DFT results

RPBE ΔSCF on r2SCAN+rVV10 geometries run on Mo(110) (clean surface), surface Mo atom (bonded to H and 10 Mo, and to Si of the adsorbate; level with the adsorbate-free surface's top heavy atom; one of 2 alike) beside the adsorbed product of the step SiH2Cl2 → SiH2Cl* + Cl*, adsorbed at a surface density of 0.89 × 10¹⁴ per cm² (remark: its lab check passed, but had no case like this; the product may have lower forms) finished: binding energy of the Mo 3d5/2 photoemission line (zero at the Fermi level, calibrated using one measured line) = 227.68 eV, XPS chemical shift of Mo 3d5/2 from the substrate component = -0.22 eV